Relaxed structures from a DFT study of these cases:
- the reaction C3H4F3S* → C3H4F3* + S* at a full inhibitor layer of CF3C2H4SH (bound by CF3C2H4SH → C3H4SF3* + ½ H2; 5.9 per nm²) on bare Mo(110)
- the reaction C3H4F3S* → C3H3F3 + SH* at a full inhibitor layer of CF3C2H4SH (bound by CF3C2H4SH → C3H4SF3* + ½ H2; 5.9 per nm²) on bare Mo(110)

They can include metastable forms and reference structures, such as a clean host or a free molecule. Learned potentials proposed many of the starting structures, and made any amorphous part.

A slab (C27F27H36Mo88S9), relaxed in r2SCAN+rVV10 with the first 44 atoms held:
187
Lattice="12.9631 0 0 -6.1003 11.8623 0 0 0 30" pbc="T T F"
Mo 6.482 0 6
Mo 9.15 0.539 6
Mo 11.819 1.078 6
Mo 1.525 1.618 6
Mo 4.194 2.157 6
Mo 6.863 2.696 6
Mo 9.532 3.235 6
Mo -0.762 3.774 6
Mo 1.906 4.314 6
Mo 4.575 4.853 6
Mo 7.244 5.392 6
Mo -3.05 5.931 6
Mo -0.381 6.47 6
Mo 2.288 7.01 6
Mo 4.957 7.549 6
Mo 7.625 8.088 6
Mo -2.669 8.627 6
Mo 0 9.166 6
Mo 2.669 9.706 6
Mo 5.338 10.245 6
Mo -4.957 10.784 6
Mo -2.288 11.323 6
Mo 0 0 8.223
Mo 2.669 0.539 8.223
Mo 5.338 1.078 8.223
Mo 8.007 1.618 8.223
Mo 10.676 2.157 8.223
Mo 0.381 2.696 8.223
Mo 3.05 3.235 8.223
Mo 5.719 3.774 8.223
Mo 8.388 4.314 8.223
Mo -1.906 4.853 8.223
Mo 0.763 5.392 8.223
Mo 3.431 5.931 8.223
Mo 6.1 6.47 8.223
Mo 8.769 7.01 8.223
Mo -1.525 7.549 8.223
Mo 1.144 8.088 8.223
Mo 3.813 8.627 8.223
Mo 6.482 9.166 8.223
Mo -3.813 9.706 8.223
Mo -1.144 10.245 8.223
Mo 1.525 10.784 8.223
Mo 4.194 11.323 8.223
Mo 1.517 1.602 10.442
Mo 4.185 2.18 10.421
Mo 6.863 2.698 10.44
Mo 9.539 3.227 10.43
Mo 9.9 5.929 10.437
Mo -0.367 6.45 10.429
Mo 2.286 7.033 10.437
Mo 4.938 7.565 10.446
Mo 7.651 8.062 10.427
Mo -2.671 8.627 10.45
Mo -0.026 9.183 10.423
Mo -4.98 10.806 10.429
Mo 9.135 0.553 10.45
Mo 11.789 1.066 10.478
Mo -0.752 3.768 10.453
Mo 1.91 4.321 10.472
Mo 4.58 4.869 10.473
Mo 7.254 5.397 10.468
Mo 2.685 9.716 10.494
Mo 5.335 10.235 10.455
Mo -2.283 11.324 10.466
Mo 0.371 11.854 10.461
Mo -1.478 7.514 12.546
Mo -3.841 9.695 12.542
Mo 5.353 1.057 12.593
Mo 8.01 1.652 12.621
Mo 10.689 2.175 12.623
Mo 0.369 2.686 12.628
Mo 3.004 3.152 12.617
Mo 5.716 3.725 12.649
Mo 8.406 4.333 12.617
Mo -1.911 4.826 12.597
Mo 3.5 5.88 12.645
Mo 6.176 6.505 12.585
Mo 1.141 8.05 12.581
Mo 6.477 9.14 12.559
Mo 1.471 10.749 12.578
Mo 0.057 0.02 12.675
Mo 2.679 0.58 12.653
Mo 0.777 5.386 12.652
Mo 8.821 7.057 12.776
Mo 3.76 8.566 12.777
Mo -1.198 10.196 12.755
Mo 4.183 11.354 12.776
S -0.492 4.176 14.445
S 4.103 4.296 14.42
S 7.563 5.718 14.409
S -2.669 8.628 14.353
S 5.121 9.838 14.378
S -0.015 11.588 14.444
S 9.557 1.107 14.469
S 2.319 7.506 14.595
S -4.623 11.723 14.675
H 2.121 1.882 15.887
H 2.31 9.583 15.861
H 4.532 0.677 15.992
H 6.09 1.521 15.986
H 0.529 5.773 15.954
C 1.852 8.608 16.039
H 0.768 8.727 15.97
C 5.614 0.54 16.053
H 11.289 0.98 16.119
C 1.441 1.056 16.106
C 10.316 1.473 16.122
C 3.656 4.792 16.141
C -0.276 5.046 16.086
H 0.428 1.451 16.18
H 10.467 2.552 16.155
H 2.567 4.798 16.163
H -1.214 5.59 16.193
H 4 5.825 16.212
C -2.846 9.062 16.155
C 5.248 9.956 16.209
H -2.402 10.054 16.224
C 7.628 5.828 16.258
H 6.912 8.612 16.312
H -3.921 9.167 16.309
H 5.85 10.842 16.411
H 7.888 3.705 16.525
H 8.12 6.767 16.512
H 5.352 7.816 16.476
H 9.394 4.628 16.619
H 6.59 5.88 16.589
H 4.247 10.1 16.615
C 5.916 8.713 16.748
C 8.332 4.642 16.877
H -2.639 7.086 17.032
H -1.141 8.023 17.013
H 2.952 11.837 17.008
H 5.334 3.846 17.135
C -2.223 8.091 17.134
C 9.401 0.985 17.225
H -0.663 3.214 17.185
C 4.253 3.942 17.238
C -0.037 4.104 17.249
H 1.014 11.376 17.205
H 2.894 0.003 17.329
C 1.835 0.26 17.34
H 8.527 1.628 17.314
H 3.825 2.94 17.267
H 0.999 3.774 17.309
C 2.283 7.95 17.334
C -0.04 11.633 17.273
H 1.841 6.959 17.436
H 3.363 7.828 17.381
H -0.591 10.703 17.396
H -4.823 11.185 17.384
C 6.06 8.742 18.254
C 8.212 4.685 18.385
C 5.879 0.565 18.544
F 6.535 1.754 18.486
C 10.066 0.92 18.581
C 1.562 0.956 18.645
C 3.985 4.599 18.576
C -0.397 4.766 18.556
F -1.729 4.998 18.61
F 4.55 5.829 18.636
C -2.509 8.532 18.557
C 1.881 8.724 18.561
F 0.539 8.879 18.633
F 2.407 9.975 18.556
F 2.207 2.143 18.741
F 0.199 5.973 18.695
F 6.667 7.633 18.697
F 6.786 9.801 18.658
F 4.809 11.73 18.651
F 4.582 0.869 18.759
F 0.253 1.228 18.788
F 10.791 2.021 18.844
F 6.925 4.666 18.776
F 2.662 4.796 18.775
F -3.832 8.553 18.794
F -2.064 9.791 18.79
F 8.761 5.799 18.893
F 4.873 8.822 18.875
F 8.808 3.632 18.958
F -1.944 7.733 19.459
F 9.167 0.775 19.559
F 4.444 3.884 19.599
F -0.072 4.029 19.613
F 0.224 11.774 19.613
F 1.938 0.21 19.688
F 2.274 8.126 19.683

A slab (C27F27H36Mo88S9), relaxed in r2SCAN+rVV10 with the first 44 atoms held:
187
Lattice="12.9631 0 0 -6.1003 11.8623 0 0 0 30" pbc="T T F"
Mo 6.482 0 6
Mo 9.15 0.539 6
Mo 11.819 1.078 6
Mo 1.525 1.618 6
Mo 4.194 2.157 6
Mo 6.863 2.696 6
Mo 9.532 3.235 6
Mo -0.762 3.774 6
Mo 1.906 4.314 6
Mo 4.575 4.853 6
Mo 7.244 5.392 6
Mo -3.05 5.931 6
Mo -0.381 6.47 6
Mo 2.288 7.01 6
Mo 4.957 7.549 6
Mo 7.625 8.088 6
Mo -2.669 8.627 6
Mo 0 9.166 6
Mo 2.669 9.706 6
Mo 5.338 10.245 6
Mo -4.957 10.784 6
Mo -2.288 11.323 6
Mo 0 0 8.223
Mo 2.669 0.539 8.223
Mo 5.338 1.078 8.223
Mo 8.007 1.618 8.223
Mo 10.676 2.157 8.223
Mo 0.381 2.696 8.223
Mo 3.05 3.235 8.223
Mo 5.719 3.774 8.223
Mo 8.388 4.314 8.223
Mo -1.906 4.853 8.223
Mo 0.763 5.392 8.223
Mo 3.431 5.931 8.223
Mo 6.1 6.47 8.223
Mo 8.769 7.01 8.223
Mo -1.525 7.549 8.223
Mo 1.144 8.088 8.223
Mo 3.813 8.627 8.223
Mo 6.482 9.166 8.223
Mo -3.813 9.706 8.223
Mo -1.144 10.245 8.223
Mo 1.525 10.784 8.223
Mo 4.194 11.323 8.223
Mo 1.517 1.601 10.442
Mo 4.184 2.179 10.421
Mo 6.863 2.699 10.44
Mo 9.54 3.226 10.432
Mo 9.9 5.929 10.436
Mo -0.368 6.45 10.428
Mo 2.286 7.032 10.437
Mo 4.937 7.566 10.446
Mo 7.65 8.062 10.428
Mo -2.672 8.627 10.449
Mo -0.027 9.183 10.422
Mo -4.981 10.807 10.43
Mo 9.135 0.554 10.452
Mo 11.789 1.066 10.478
Mo -0.751 3.768 10.453
Mo 1.91 4.321 10.472
Mo 4.58 4.868 10.473
Mo 7.254 5.397 10.468
Mo 2.684 9.717 10.494
Mo 5.334 10.235 10.455
Mo -2.284 11.324 10.466
Mo 0.372 11.855 10.462
Mo -1.481 7.514 12.545
Mo -3.841 9.693 12.541
Mo 5.352 1.057 12.594
Mo 8.009 1.651 12.621
Mo 10.689 2.176 12.626
Mo 0.37 2.687 12.629
Mo 3.006 3.152 12.617
Mo 5.717 3.725 12.648
Mo 8.406 4.334 12.616
Mo -1.909 4.824 12.598
Mo 3.5 5.878 12.642
Mo 6.176 6.506 12.584
Mo 1.138 8.053 12.576
Mo 6.475 9.139 12.561
Mo 1.471 10.75 12.58
Mo 0.057 0.019 12.675
Mo 2.68 0.58 12.654
Mo 0.777 5.389 12.655
Mo 8.822 7.057 12.778
Mo 3.758 8.566 12.779
Mo -1.199 10.195 12.755
Mo 4.183 11.352 12.775
S -0.485 4.183 14.447
S 4.101 4.298 14.419
S 7.562 5.718 14.409
S -2.67 8.629 14.352
S 5.119 9.836 14.38
S -0.019 11.586 14.445
S 9.553 1.106 14.467
S 2.31 7.491 14.587
S -4.624 11.72 14.675
H 2.118 1.877 15.892
H 2.3 9.565 15.857
H 4.518 0.659 15.994
H 6.071 1.513 15.995
H 0.507 5.775 15.979
C 1.841 8.59 16.035
H 0.758 8.708 15.964
C 5.601 0.529 16.056
H 11.278 0.973 16.124
C 1.435 1.052 16.107
C 10.305 1.466 16.125
C 3.63 4.771 16.14
C -0.292 5.041 16.098
H 0.422 1.45 16.175
H 10.455 2.546 16.16
H 2.541 4.747 16.155
H -1.237 5.576 16.201
H 3.946 5.811 16.219
C -2.853 9.058 16.154
H -2.406 10.049 16.228
C 5.241 9.951 16.212
C 7.613 5.822 16.259
H 6.906 8.608 16.32
H -3.928 9.166 16.303
H 5.842 10.838 16.417
H 7.872 3.699 16.524
H 8.102 6.76 16.519
H 5.346 7.811 16.477
H 9.378 4.621 16.62
H 6.573 5.87 16.582
H 4.24 10.094 16.615
C 5.908 8.707 16.752
C 8.315 4.635 16.878
H -2.657 7.081 17.029
H -1.154 8.011 17.016
H 2.94 11.827 17.006
H 5.324 3.848 17.13
C -2.237 8.084 17.134
C 9.388 0.976 17.224
H -0.68 3.205 17.192
C 4.241 3.931 17.237
H 1.004 11.366 17.208
C 1.821 0.253 17.342
H 8.513 1.617 17.312
H 3.827 2.924 17.271
H 0.982 3.766 17.318
C -0.054 4.095 17.258
C 2.271 7.934 17.33
C -0.051 11.621 17.276
H -3.222 11.855 17.334
H 1.831 6.941 17.434
H 3.352 7.813 17.379
H -0.6 10.69 17.398
H -4.841 11.181 17.382
C 6.047 8.736 18.258
C 8.196 4.678 18.386
C 5.866 0.552 18.547
F 6.52 1.742 18.489
F 2.393 9.961 18.549
C 1.546 0.949 18.647
C 10.049 0.91 18.582
C 3.972 4.59 18.573
C -0.413 4.756 18.567
F -1.744 4.986 18.623
F 4.534 5.822 18.629
C -2.525 8.524 18.556
C 1.868 8.709 18.556
F 0.526 8.863 18.626
F 2.195 2.134 18.744
F 0.183 5.963 18.705
F 6.652 7.626 18.703
F 6.771 9.795 18.666
F 4.794 11.722 18.653
F 4.568 0.853 18.763
F 0.238 1.225 18.785
F 10.771 2.013 18.847
F 6.908 4.661 18.776
F 2.648 4.786 18.771
F -3.848 8.549 18.789
F -2.077 9.781 18.791
F 8.746 5.792 18.894
F 4.856 8.815 18.875
F 8.79 3.625 18.96
F -1.965 7.722 19.458
F 9.148 0.763 19.557
F 4.433 3.88 19.598
F -0.083 4.018 19.622
F 0.213 11.761 19.616
F 1.917 0.201 19.69
F 2.261 8.114 19.679

A slab (C24F24H33Mo88S9), relaxed in r2SCAN+rVV10 with the first 44 atoms held:
178
Lattice="12.9631 0 0 -6.1003 11.8623 0 0 0 30" pbc="T T F"
Mo 6.482 0 6
Mo 9.15 0.539 6
Mo 11.819 1.078 6
Mo 1.525 1.618 6
Mo 4.194 2.157 6
Mo 6.863 2.696 6
Mo 9.532 3.235 6
Mo -0.762 3.774 6
Mo 1.906 4.314 6
Mo 4.575 4.853 6
Mo 7.244 5.392 6
Mo -3.05 5.931 6
Mo -0.381 6.47 6
Mo 2.288 7.01 6
Mo 4.957 7.549 6
Mo 7.625 8.088 6
Mo -2.669 8.627 6
Mo 0 9.166 6
Mo 2.669 9.706 6
Mo 5.338 10.245 6
Mo -4.957 10.784 6
Mo -2.288 11.323 6
Mo 0 0 8.223
Mo 2.669 0.539 8.223
Mo 5.338 1.078 8.223
Mo 8.007 1.618 8.223
Mo 10.676 2.157 8.223
Mo 0.381 2.696 8.223
Mo 3.05 3.235 8.223
Mo 5.719 3.774 8.223
Mo 8.388 4.314 8.223
Mo -1.906 4.853 8.223
Mo 0.763 5.392 8.223
Mo 3.431 5.931 8.223
Mo 6.1 6.47 8.223
Mo 8.769 7.01 8.223
Mo -1.525 7.549 8.223
Mo 1.144 8.088 8.223
Mo 3.813 8.627 8.223
Mo 6.482 9.166 8.223
Mo -3.813 9.706 8.223
Mo -1.144 10.245 8.223
Mo 1.525 10.784 8.223
Mo 4.194 11.323 8.223
Mo 9.137 0.553 10.448
Mo 1.51 1.581 10.429
Mo 4.2 2.195 10.442
Mo 6.865 2.703 10.439
Mo 9.569 3.233 10.429
Mo -0.746 3.765 10.447
Mo 7.237 5.391 10.433
Mo 2.284 7.031 10.429
Mo 4.922 7.566 10.439
Mo 7.635 8.065 10.391
Mo -0.012 9.196 10.411
Mo 5.335 10.235 10.449
Mo 6.482 0.017 10.454
Mo 11.801 1.051 10.46
Mo 1.906 4.324 10.47
Mo 4.571 4.861 10.491
Mo 9.906 5.934 10.461
Mo -0.407 6.451 10.495
Mo -2.682 8.613 10.488
Mo 2.689 9.713 10.492
Mo -4.952 10.761 10.47
Mo -2.283 11.334 10.454
Mo 8.396 4.256 12.521
Mo 6.141 6.513 12.523
Mo 2.709 0.546 12.605
Mo 5.375 1.085 12.615
Mo 8.028 1.653 12.632
Mo 10.688 2.181 12.611
Mo 0.349 2.655 12.617
Mo 2.955 3.109 12.567
Mo 0.781 5.389 12.631
Mo -1.473 7.617 12.628
Mo 1.144 8.066 12.615
Mo 6.476 9.107 12.554
Mo -3.851 9.683 12.64
Mo 1.515 10.81 12.563
Mo 0.034 0.008 12.65
Mo 3.461 5.889 12.678
Mo 8.757 7.003 12.732
Mo -1.172 10.241 12.673
Mo 5.754 3.786 12.828
Mo -1.931 4.862 12.779
Mo 3.762 8.569 12.771
Mo 4.212 11.344 12.795
H -0.397 8.704 13.727
S 7.23 5.321 14.308
S 3.982 4.222 14.39
S 5.143 9.788 14.388
S 0.03 11.535 14.419
S 9.631 1.103 14.501
S -0.34 4.11 14.468
S -2.597 6.576 14.459
S -4.554 11.336 14.481
S 2.371 7.437 14.564
H 2.744 1.221 15.684
H 2.4 9.423 15.937
C 1.941 0.537 15.965
H 11.465 0.852 16.029
H 0.652 5.64 16.049
C 5.869 0.422 16.1
H 4.824 0.732 16.113
H 1.032 1.125 16.102
H 6.494 1.317 16.074
C 10.488 1.327 16.138
C 7.515 5.46 16.123
C 1.964 8.435 16.095
H 0.877 8.525 16.084
H 7.183 8.571 16.124
H 9.301 4.269 16.19
C 3.835 4.716 16.15
C -0.113 4.869 16.154
H 4.33 5.687 16.2
C 5.416 9.799 16.209
H 10.633 2.4 16.268
H 2.77 4.876 16.312
H 8.063 6.391 16.255
H 5.685 7.662 16.301
H 7.815 3.339 16.441
H -1.067 5.36 16.356
H 5.969 10.712 16.43
H 6.542 5.542 16.606
C 6.204 8.572 16.613
C 8.31 4.292 16.654
H 4.446 9.843 16.702
H 5.482 3.565 16.972
H 3.211 11.59 16.98
H 3.909 2.777 17.123
H -0.382 2.945 17.127
C 4.419 3.74 17.148
C 9.629 0.739 17.238
H 1.274 3.533 17.178
C 0.23 3.843 17.219
H -4.406 10.627 17.181
H 1.156 11.035 17.181
H -2.783 11.297 17.24
C -3.839 11.558 17.186
H 3.55 7.637 17.346
C 2.465 7.74 17.343
H -0.514 10.505 17.318
C 0.129 11.386 17.263
H 8.734 1.342 17.371
H 2.037 6.742 17.438
C 8.478 4.42 18.149
C 6.413 8.501 18.11
F 7.113 7.408 18.45
C 1.877 0.419 18.452
F 0.547 0.628 18.494
F 2.447 1.647 18.529
C 4.264 4.298 18.547
F 9.131 5.545 18.476
C 6.107 0.264 18.576
C 10.311 0.647 18.59
F 6.796 1.433 18.556
C -0.046 4.396 18.6
F 4.83 5.524 18.65
C 2.091 8.477 18.602
F 7.093 9.567 18.573
F 2.622 9.728 18.612
F 9.164 3.384 18.656
F 0.754 8.624 18.712
F 4.985 11.407 18.676
F 4.825 0.591 18.834
F 11.109 1.701 18.835
F 7.289 4.447 18.778
F -1.362 4.604 18.778
F 0.556 5.595 18.793
F 5.247 8.456 18.779
F 2.962 4.458 18.86
F 4.808 3.512 19.471
F -3.882 11.604 19.548
F 9.413 0.574 19.579
F 0.372 3.571 19.561
F 0.456 11.413 19.606
F 2.524 7.852 19.695

A slab (C24F24H33Mo88S9), relaxed in r2SCAN+rVV10 with the first 44 atoms held:
178
Lattice="12.9631 0 0 -6.1003 11.8623 0 0 0 30" pbc="T T F"
Mo 6.482 0 6
Mo 9.15 0.539 6
Mo 11.819 1.078 6
Mo 1.525 1.618 6
Mo 4.194 2.157 6
Mo 6.863 2.696 6
Mo 9.532 3.235 6
Mo -0.762 3.774 6
Mo 1.906 4.314 6
Mo 4.575 4.853 6
Mo 7.244 5.392 6
Mo -3.05 5.931 6
Mo -0.381 6.47 6
Mo 2.288 7.01 6
Mo 4.957 7.549 6
Mo 7.625 8.088 6
Mo -2.669 8.627 6
Mo 0 9.166 6
Mo 2.669 9.706 6
Mo 5.338 10.245 6
Mo -4.957 10.784 6
Mo -2.288 11.323 6
Mo 0 0 8.223
Mo 2.669 0.539 8.223
Mo 5.338 1.078 8.223
Mo 8.007 1.618 8.223
Mo 10.676 2.157 8.223
Mo 0.381 2.696 8.223
Mo 3.05 3.235 8.223
Mo 5.719 3.774 8.223
Mo 8.388 4.314 8.223
Mo -1.906 4.853 8.223
Mo 0.763 5.392 8.223
Mo 3.431 5.931 8.223
Mo 6.1 6.47 8.223
Mo 8.769 7.01 8.223
Mo -1.525 7.549 8.223
Mo 1.144 8.088 8.223
Mo 3.813 8.627 8.223
Mo 6.482 9.166 8.223
Mo -3.813 9.706 8.223
Mo -1.144 10.245 8.223
Mo 1.525 10.784 8.223
Mo 4.194 11.323 8.223
Mo 1.527 1.6 10.414
Mo 4.193 2.178 10.427
Mo 6.871 2.7 10.443
Mo 9.547 3.224 10.428
Mo -0.758 3.768 10.439
Mo 9.892 5.941 10.422
Mo -0.355 6.449 10.438
Mo -2.664 8.616 10.439
Mo -0.002 9.194 10.434
Mo 5.344 10.233 10.437
Mo -4.978 10.795 10.437
Mo 6.467 0 10.468
Mo 9.14 0.555 10.459
Mo 11.779 1.074 10.471
Mo 1.917 4.334 10.491
Mo 4.596 4.859 10.458
Mo 7.254 5.4 10.45
Mo 2.276 7.004 10.474
Mo 4.933 7.553 10.454
Mo 7.67 8.082 10.462
Mo 2.685 9.716 10.45
Mo -2.292 11.306 10.496
Mo -1.484 7.514 12.513
Mo 0.003 0.019 12.598
Mo 2.726 0.623 12.628
Mo 5.353 1.074 12.636
Mo 8.032 1.676 12.596
Mo 0.413 2.659 12.577
Mo 3.024 3.177 12.61
Mo 5.72 3.742 12.62
Mo 8.364 4.364 12.586
Mo -1.95 4.843 12.551
Mo 6.166 6.563 12.61
Mo 1.192 8.084 12.599
Mo 3.816 8.676 12.649
Mo 6.451 9.158 12.607
Mo 1.496 10.733 12.606
Mo 10.707 2.216 12.736
Mo -3.93 9.798 12.741
Mo -1.167 10.175 12.712
Mo 4.153 11.362 12.746
Mo 0.673 5.313 12.754
Mo 3.436 5.901 12.808
Mo 8.841 7.088 12.775
H 4.624 7.068 13.676
S -2.626 8.558 14.339
S -0.763 3.813 14.366
S 4.189 4.187 14.431
S 7.509 5.678 14.394
S 1.784 6.674 14.43
S 5.048 9.843 14.438
S -4.599 11.471 14.418
S 0.051 11.468 14.384
S 9.517 1.023 14.474
H 3.901 1.604 15.935
H 8.342 3.446 15.944
H 4.299 6.752 15.929
H 11.218 0.575 16.048
H 3.58 8.342 16.049
H 6.182 4.77 16.13
H -0.286 9.054 16.077
C 10.24 1.041 16.173
H 2.63 3.701 16.16
C 3.717 3.738 16.155
C -0.805 4.214 16.193
H -0.407 5.228 16.242
C 7.167 5.236 16.163
H -2.866 6.442 16.221
C 2.164 6.717 16.245
C -2.998 8.569 16.157
H -4.081 8.653 16.184
C -0.169 11.201 16.188
C -4.431 11.686 16.239
H 1.344 9.663 16.319
H 1.528 0.89 16.408
H 5.404 2.415 16.36
H -1.227 11.346 16.402
H 10.366 2.086 16.453
C 4.328 2.41 16.538
H -1.863 4.24 16.453
C 3.534 7.328 16.457
H -3.401 11.433 16.494
H 2.102 5.696 16.613
H -2.549 9.457 16.6
C 0.297 9.821 16.594
H 6.492 0.124 16.698
C 8.225 4.273 16.655
H 9.185 4.775 16.742
H 7.119 6.153 16.747
H 1.373 7.297 16.716
H 7.512 9.819 16.696
H 0.996 3.17 16.787
H 4.059 4.534 16.817
C -2.548 7.294 16.827
H 2.986 11.188 16.801
H -1.464 7.239 16.941
H 6.525 11.233 16.926
C -5.423 10.855 17.032
H -0.482 2.275 17.125
C -0.042 3.272 17.099
C 9.367 0.312 17.176
H 8.459 0.878 17.38
F 7.028 2.662 17.914
C 3.941 7.409 17.904
C 4.084 2.124 18.001
C 7.926 3.68 18.011
F 5.202 7.868 18.014
C 0.16 9.634 18.088
F 2.769 1.925 18.238
C -3.154 7.146 18.208
F 8.465 7.321 18.176
F 4.726 1.016 18.411
F 0.283 8.335 18.439
C 10.088 0.099 18.493
C -0.042 3.798 18.52
F 3.906 6.2 18.508
F -1.04 10.048 18.53
F 4.729 10.833 18.453
C -5.087 10.854 18.508
F 9.034 3.148 18.556
F 0.509 5.039 18.573
F 3.146 8.23 18.609
F -2.929 5.913 18.693
F -3.77 10.612 18.712
F 10.941 1.109 18.772
F 4.472 3.135 18.792
F 1.092 10.325 18.759
F 7.421 4.564 18.874
F -1.289 3.899 19.003
F 0.739 0.177 19.077
F -2.665 8.02 19.085
F 7.198 9.91 19.17
F 0.651 3.02 19.351
F 3.148 11.854 19.524

A slab (C24F24H33Mo88S9), relaxed in r2SCAN+rVV10 with the first 44 atoms held:
178
Lattice="12.9631 0 0 -6.1003 11.8623 0 0 0 30" pbc="T T F"
Mo 6.482 0 6
Mo 9.15 0.539 6
Mo 11.819 1.078 6
Mo 1.525 1.618 6
Mo 4.194 2.157 6
Mo 6.863 2.696 6
Mo 9.532 3.235 6
Mo -0.762 3.774 6
Mo 1.906 4.314 6
Mo 4.575 4.853 6
Mo 7.244 5.392 6
Mo -3.05 5.931 6
Mo -0.381 6.47 6
Mo 2.288 7.01 6
Mo 4.957 7.549 6
Mo 7.625 8.088 6
Mo -2.669 8.627 6
Mo 0 9.166 6
Mo 2.669 9.706 6
Mo 5.338 10.245 6
Mo -4.957 10.784 6
Mo -2.288 11.323 6
Mo 0 0 8.223
Mo 2.669 0.539 8.223
Mo 5.338 1.078 8.223
Mo 8.007 1.618 8.223
Mo 10.676 2.157 8.223
Mo 0.381 2.696 8.223
Mo 3.05 3.235 8.223
Mo 5.719 3.774 8.223
Mo 8.388 4.314 8.223
Mo -1.906 4.853 8.223
Mo 0.763 5.392 8.223
Mo 3.431 5.931 8.223
Mo 6.1 6.47 8.223
Mo 8.769 7.01 8.223
Mo -1.525 7.549 8.223
Mo 1.144 8.088 8.223
Mo 3.813 8.627 8.223
Mo 6.482 9.166 8.223
Mo -3.813 9.706 8.223
Mo -1.144 10.245 8.223
Mo 1.525 10.784 8.223
Mo 4.194 11.323 8.223
Mo 1.527 1.598 10.411
Mo 4.196 2.178 10.428
Mo 6.866 2.702 10.438
Mo 9.552 3.218 10.42
Mo -0.754 3.772 10.433
Mo 7.25 5.395 10.441
Mo 9.891 5.946 10.413
Mo -2.667 8.612 10.45
Mo -0.005 9.193 10.43
Mo 5.349 10.23 10.445
Mo -4.97 10.791 10.441
Mo 6.475 0.005 10.465
Mo 9.147 0.552 10.461
Mo 11.785 1.071 10.471
Mo 1.918 4.34 10.486
Mo 4.596 4.859 10.464
Mo -0.365 6.468 10.458
Mo 2.27 7.006 10.475
Mo 4.931 7.554 10.457
Mo 7.669 8.088 10.467
Mo 2.682 9.721 10.461
Mo -2.294 11.31 10.488
Mo -1.948 4.85 12.525
Mo 0.035 0.01 12.596
Mo 2.729 0.598 12.634
Mo 5.368 1.086 12.632
Mo 8.049 1.658 12.587
Mo 0.433 2.66 12.564
Mo 3.028 3.176 12.585
Mo 8.395 4.333 12.558
Mo 6.153 6.554 12.596
Mo -1.509 7.559 12.559
Mo 1.173 8.094 12.608
Mo 6.451 9.165 12.621
Mo -1.141 10.22 12.642
Mo 1.508 10.732 12.619
Mo 10.742 2.222 12.739
Mo 5.737 3.75 12.652
Mo 3.819 8.662 12.656
Mo 0.666 5.335 12.762
Mo 3.406 5.909 12.81
Mo 8.789 7.021 12.751
Mo -3.866 9.738 12.776
Mo 4.178 11.352 12.76
H 4.611 7.067 13.663
S -0.778 3.825 14.337
S 9.525 1.047 14.447
S 4.128 4.202 14.421
S 7.392 5.5 14.381
S 1.756 6.7 14.447
S -4.597 11.42 14.434
S 0.005 11.486 14.405
S -2.889 8.299 14.454
S 5 9.785 14.463
H 3.498 1.605 15.909
H 8.082 3.163 15.927
H 2.322 3.727 15.874
C 3.396 3.75 16.046
H 8.29 8.212 16
C -1.084 4.248 16.121
H 6.005 4.651 16.102
C 7.026 5.029 16.141
H -0.627 9.088 16.107
C -0.59 11.24 16.13
H -1.674 11.335 16.078
H 11.02 0.542 16.215
C 10.008 0.947 16.228
H -0.915 5.324 16.163
F 4.641 6.698 16.211
C -3.599 8.281 16.172
H 2.895 8.643 16.176
H 5.015 2.37 16.345
H 10.816 4.054 16.257
C 1.697 6.832 16.303
C -4.551 11.696 16.263
H 1.357 0.903 16.367
H 2.757 11.005 16.361
C 3.937 2.413 16.496
H 9.67 6.192 16.477
H 0.673 7.143 16.51
H 10.022 1.953 16.647
H -3.347 9.241 16.619
H 0.911 9.78 16.63
H -3.537 11.493 16.61
H 5.908 0.199 16.726
C 7.986 3.979 16.652
H 1.837 5.834 16.718
H 7.036 5.938 16.735
C -0.172 9.901 16.682
H 6.384 11.078 16.705
H 8.975 4.4 16.823
H 3.66 4.535 16.75
C 2.682 7.838 16.887
H 7.558 9.811 16.924
C 9.04 0.038 16.962
H 0.815 3.686 16.994
C -3.098 7.126 17.005
C -5.564 10.879 17.04
H 8.087 0.536 17.145
H -0.413 2.427 17.103
C -0.248 3.506 17.139
H -2.024 7.186 17.195
C 4.005 7.235 17.277
F 6.676 2.353 17.784
F 4.834 8.129 17.818
H 2.265 8.275 17.798
C 3.666 2.191 17.962
C 7.543 3.39 17.975
C -0.586 9.765 18.123
F 4.615 10.717 18.094
F 2.337 2.169 18.22
F 3.853 6.237 18.179
F 7.85 7.254 18.27
F -1.915 9.933 18.267
C 3.494 11.438 18.283
F 4.17 1.022 18.391
C 9.186 7.05 18.362
C -0.588 3.971 18.537
C -5.48 11.182 18.523
F -0.469 5.321 18.64
F -0.282 8.535 18.601
F 8.575 2.882 18.658
F 4.186 3.164 18.726
F 0.049 0.511 18.813
F 6.92 4.273 18.76
F -1.856 3.661 18.857
F 9.365 5.834 18.909
F 2.626 10.634 18.927
F 0.004 10.663 18.918
F -4.204 11.243 18.949
F 9.904 0.583 19.107
F -3.313 7.953 19.227
F 6.875 10.246 19.261
F 0.209 3.433 19.46
